the study of a defect (r2SCAN+rVV10, against HSE06's band edges) gives interstitial Li in MgHg2Te3 (space group Cc) a defect formation energy at mid-gap under the most favorable growth conditions of 0.17 eV and a ΔE<sub>f</sub> of the interstitial (E<sub>F</sub> at mid-gap, μ of the pure element) of -1.44 eV.

r2SCAN+U predicts that tetragonal ZnNiGeO<sub>4</sub> (space group P4<sub>1</sub>22) has a modulus of rigidity of 83 GPa and an elastic modulus (E) of 218 GPa.

r2SCAN+rVV10 gives trigonal calcium diiodide (space group P-3m1) a volume per atom of 40.4 Å³/atom.

the study of a defect (r2SCAN+rVV10, against HSE06's band edges) gives As-site C in orthorhombic Ca<sub>5</sub>Sn<sub>2</sub>As<sub>6</sub> (space group Pbam) a defect formation energy at mid-gap under the most favorable growth conditions of 2.68 eV.

r2SCAN gives tetragonal Sr<sub>3</sub>AlO<sub>4</sub>F (space group I4/mcm) a density ρ of 4.87 g/cm^3, an energy above the convex hull of competing phases of -20 meV/atom and a cohesion energy of 5.70 eV per atom.

PBEsol predicts that the (111) facet of cubic W<sub>7</sub>Mo<sub>24</sub>Pt (space group Fm-3m) has a γ<sub>surf</sub> of 3.34 J m-2.

r2SCAN predicts that the (110) surface of Ta3O6N (space group Cm) has a γ<sub>surf</sub> of 1.08 J m-2.

HSEsol gives orthorhombic CsCuSe (space group Pmma) a computed band gap of 2.43 eV.